Computed values

| formula | symmetry | system | theory | remark | result |
|---|---|---|---|---|---|
| Al4Te2SeS | P3m1 | at 2 GPa | r2SCAN+D4 | - | lowest optical phonon frequency at Γ (imaginary shown as negative) 28.94 cm^-1 |
| trigonal Al2GaCu2 | P3m1, #156 | - | MACE-MPA-0 (machine-learned potential) | - | arithmetic mean of the Voigt and Reuss shear moduli 34.98 GPa; Hill Young's modulus E_H 93.65 GPa; elastic modulus C11 147.4 GPa; elastic modulus C12 85.50 GPa; elastic modulus C13 54.66 GPa; elastic modulus C33 186.9 GPa |
| CdI2-type stannic selenide | - | - | DFT (LDA) | - | bulk modulus B_0 38 GPa |
| trigonal Mo3NbN4 | P-3m1, #164 | - | PET-MAD-S 1.6 (machine-learned potential) | without LO-TO splitting | ω_max(Γ) 561 cm^-1 |
| tetragonal ScLaZnO4 | I4mm, #107 | - | WC | - | theoretical E_gap 0.47 eV |
| orthorhombic GeTaCSn | Pmm2, #25 | - | DFT-r2SCAN | - | formation energy 0.54 eV per atom |
| tetragonal FeCdLi2O3 | P42/mnm, #136 | - | DFT-r2SCAN | - | largest atomic spin magnetic moment 3.640 μ_B |
| Li2TaNbO6 | R3 | - | DFT-PBEsol | - | total (electronic + ionic) dielectric constant 40.9 |